SevenNet-l3i5 (machine-learned potential) predicts that the point defect Se_Sb (next to 4 Ga) in orthorhombic ordered Ga₀.₇₅Al₀.₂₅P₀.₂₅Sb₀.₇₅ in Amm2, orthorhombic (1 out of 12) has an energy of substitution of -0.52 eV.